Calculated properties

crystal; symmetry; system; theory; isotropic ¹⁹F hyperfine coupling a [MHz]; axial ¹⁹F hyperfine coupling b (A∥ = a + 2b) [MHz]; net spin on the atom (in its Voronoi cell) [electrons]
alpha-quartz SiO2; #154; oxygen-site vacancy neighboring fluorine on the oxygen site, charge 0, spin 1/2, about C1 symmetry, nucleus: F with 1 Si at 1.59 Å, part of the defect, 2.83 Å from the atom with the most spin; DD-PBE0 on HSE06 geometries; 31.2; 6.30; 0.012